Simulation summary

DFT (r2SCAN) run on Sb3AlNAs3 [Cm], -3% biaxial strain in the (001) plane (remark: doubtful: it relaxed to a cell whose proportions differ from the given one's by over 8%; without LO-TO splitting) finished: highest-frequency Γ mode without LO–TO splitting = 683 1/cm